yttrium titanium tantalate [P2_1/c, No. 14] was studied in r2SCANh, of the electrons alone, at long wavelengths, where its refractive index anisotropy (Δn) equals 0.087 and its refraction index equals 2.126. Within HSE06, TlBaVO4 [Pnma, No. 62] is found to have a computed direct gap E_g^dir of 4.90 eV and a computed E_g (with SOC) of 4.54 eV.